| Crystal | Theory | Remark | Result |
|---|---|---|---|
| gas-phase reaction TeMe(SiMe3) → TeMe + SiMe3 | CCSD(T)//PBE0-D3(BJ) | spin-orbit coupling is treated only roughly | bond dissociation enthalpy at 298 K 278.5 kJ/mol |
| gas-phase reaction ZnMe(OSiH3) → ZnMe + OSiH3 | ωB97M(2)//PBE0-D3(BJ) | not checked against measurements | bond dissociation enthalpy at 298 K 462.7 kJ/mol |
| gas-phase reaction V(NEt2)4 → V(NEt2)3 + NEt2 | ωB97M(2)//PBE0-D3(BJ) | not checked against measurements | bond dissociation enthalpy at 298 K 308.9 kJ/mol |
| the gas-phase reaction Pb(OMe)4 → Pb(OMe)3 + OMe | PBE0-D3(BJ) | not checked against measurements | bond dissociation enthalpy at 298 K 143.3 kJ/mol; ΔS_rxn at 298 K and 1 bar 172 J/(mol K) |